{"formula": "PtPdMg₂Sr₂Si₄", "sg": "C222, No. 21", "case": "ε_biax = +2.25% in the (100) plane, all other strains zero", "xc": "GGA-PBEsol", "density of states within about 0.2 eV of the Fermi level [states/eV per atom]": 0.335, "energy relative to the unstrained cell [meV/atom]": 12.20, "mean in-plane stress, positive in tension [GPa]": 4.327}